Simulation summary

- BiSbTe3 (space group R-3m), sheet, 1 layer: LDA electron affinity 4.55 eV
- titania(B), (100) surface plane, 5.9 Å film: GGA-PBE electron affinity 4.54 eV; vs experiment: TiO2 (rutile, P42/mnm): electron affinity = 3.9 eV (approximate)
- Ge₂Sc₂S₅ (space group P3̄m1), freestanding sheet, 2 layers: rev-vdW-DF2 electron affinity 5.23 eV
- aluminum arsenide (110) surface, 18.1 Å film: r²SCAN electron affinity 4.38 eV; vs experiment: AlAs (zincblende, F-43m): electron affinity = 3.5 eV (298 K)